According to r2SCAN meta-GGA, Nb4O15Sr5 in P-3c1, no. 165 has a shear elastic modulus of 66.6 GPa and a Young's modulus E of 171 GPa.